First-principles data

Q: What does HSE06 give for Ca$_{3}$O$_{4}$Pb [Pm$\bar{3}$m, cubic]?
A: The average volume per atom is 15 Å³ per atom.